{"formula": "Nb5Ni4Cu4", "sg": "I4/m", "xc": "DFT-PBE", "ΔEf [eV atom⁻¹]": 0.07}
{"formula": "Pb5S2Se3", "sg": "R-3m", "xc": "PET-OMat-S (machine-learned potential)", "ΔEf [eV atom⁻¹]": -0.56}
{"formula": "YAuOS", "sg": "P3m1", "xc": "SevenNet-l3i5 (machine-learned potential)", "ΔEf [eV atom⁻¹]": -1.34}
{"formula": "YAlB2N4", "sg": "No. 6", "xc": "DFT (LDA)", "remark": "doubtful: it includes the strain energy of another functional's geometry", "ΔEf [eV atom⁻¹]": -1.18}
{"formula": "Mn2Co3Ni3", "sg": "No. 99", "xc": "DFT-PBEsol", "remark": "doubtful: it includes the strain energy of another functional's geometry", "ΔEf [eV atom⁻¹]": 0.04}
{"formula": "Ag4TeO5", "sg": "No. 2", "xc": "DFT-PBE", "remark": "doubtful: it includes the strain energy of another functional's geometry", "ΔEf [eV atom⁻¹]": -0.25}
{"formula": "Sr3Hf2NbO9", "sg": "No. 123", "xc": "DFT-r2SCAN", "ΔEf [eV atom⁻¹]": -3.51}
{"formula": "CuCl", "sg": "No. 141", "xc": "MS2", "remark": "doubtful: it includes the strain energy of another functional's geometry", "ΔEf [eV atom⁻¹]": -0.32, "lab value": "CuCl (cubic, F-43m): formation enthalpy -136 kJ/mol"}
{"formula": "LiLaPbP2", "sg": "No. 47", "xc": "DFT-r2SCAN", "remark": "doubtful: it includes the strain energy of another functional's geometry", "ΔEf [eV atom⁻¹]": -0.82}
{"formula": "CuSnO2", "sg": "Pm", "xc": "r²SCAN+D3(BJ)", "remark": "doubtful: it includes the strain energy of another functional's geometry", "ΔEf [eV atom⁻¹]": -1.00}
{"formula": "SnCd4STe4", "sg": "No. 160", "xc": "DFT (LDA)", "ΔEf [eV atom⁻¹]": -0.31}
{"formula": "Pd2Ni2SeSTe2", "sg": "No. 156", "xc": "PET-OMat-S (machine-learned potential)", "ΔEf [eV atom⁻¹]": -0.23}
{"formula": "InGaB2N4", "sg": "No. 111", "xc": "PBE+D2", "remark": "doubtful: it includes the strain energy of another functional's geometry", "ΔEf [eV atom⁻¹]": -0.26}
{"formula": "ZrTi3Si4", "sg": "No. 47", "xc": "DFT-PBEsol", "remark": "doubtful: it includes the strain energy of another functional's geometry", "ΔEf [eV atom⁻¹]": -0.60}
{"formula": "TiVC2", "sg": "No. 74", "xc": "DFT-r2SCAN", "remark": "doubtful: it includes the strain energy of another functional's geometry", "ΔEf [eV atom⁻¹]": -0.80}
{"formula": "Ca2CdNiO6", "sg": "No. 123", "xc": "RPBE", "remark": "doubtful: it includes the strain energy of another functional's geometry", "ΔEf [eV atom⁻¹]": -1.24}
{"formula": "Ca2TiRuO6", "sg": "No. 87", "xc": "MACE-MPA-0 (machine-learned potential)", "ΔEf [eV atom⁻¹]": -2.61}
{"formula": "Mn2CoPdNi4", "sg": "No. 47", "xc": "MACE-MPA-0 (machine-learned potential)", "ΔEf [eV atom⁻¹]": -0.08}
{"formula": "PbZnTe2", "sg": "No. 160", "xc": "PET-OMAD-S (machine-learned potential)", "ΔEf [eV atom⁻¹]": -0.23}
{"formula": "TiNiAl2", "sg": "I4/mmm", "xc": "DFT-PBE", "ΔEf [eV atom⁻¹]": -0.32}
{"formula": "InAl2Bi3", "sg": "No. 156", "xc": "rVV10", "ΔEf [eV atom⁻¹]": 0.20}
{"formula": "Sr2BiTaO6", "sg": "No. 148", "xc": "vdW-DF-cx", "ΔEf [eV atom⁻¹]": -2.88}
{"formula": "In4PSb3", "sg": "Cm", "xc": "DFT-PBE", "remark": "doubtful: it includes the strain energy of another functional's geometry", "ΔEf [eV atom⁻¹]": -0.11}
{"formula": "Hf2VWSi4", "sg": "No. 47", "xc": "DFT-PBE", "ΔEf [eV atom⁻¹]": -0.20}
{"formula": "Sc2GaAlN4", "sg": "No. 139", "xc": "PET-MAD-S 1.6 (machine-learned potential)", "ΔEf [eV atom⁻¹]": -1.45}
{"formula": "PdInSn", "sg": "No. 38", "xc": "DFT-PBE", "remark": "doubtful: it includes the strain energy of another functional's geometry", "ΔEf [eV atom⁻¹]": -0.28}
{"formula": "corundum-type Mg4Ta2O9", "sg": "No. 165", "xc": "DFT-PBE", "remark": "doubtful: it includes the strain energy of another functional's geometry", "ΔEf [eV atom⁻¹]": -2.87}
{"formula": "InGa2AlO6", "sg": "No. 146", "xc": "MACE-MPA-0 (machine-learned potential)", "ΔEf [eV atom⁻¹]": -2.19}
{"formula": "Ga4AlP2Bi3", "sg": "No. 160", "xc": "r²SCAN+rVV10", "remark": "doubtful: it includes the strain energy of another functional's geometry", "ΔEf [eV atom⁻¹]": -0.07}
{"formula": "HgZn3S4", "sg": "No. 8", "xc": "DFT-PBEsol", "ΔEf [eV atom⁻¹]": -0.65}
{"formula": "MgZnGe2O6", "sg": "No. 146", "xc": "BLYP", "ΔEf [eV atom⁻¹]": -1.81}
{"formula": "Zn2Ni3O5", "sg": "R-3m", "case": "spins ferromagnetic", "xc": "DFT-PBE", "ΔEf [eV atom⁻¹]": -0.84}